Within r²SCAN, Sc3RuPt2(110) (space group P4/mmm) (4.6 Å thick) is found to have a surface energy per unit area of 1.61 J/m2. Ag2HgGeSeTe3(010) (space group Cm) (4.4 Å thick) was studied in HSE (remark: doubtful: it includes the strain energy of another functional's geometry), where its surface energy per unit area equals 0.29 J/m2.